First-principles data

When B2NP (Pmm2) (under 0.5 GPa pressure) is calculated with GFN1-xTB (tight binding) (remark: doubtful), the electron band mass is 0.53 m0.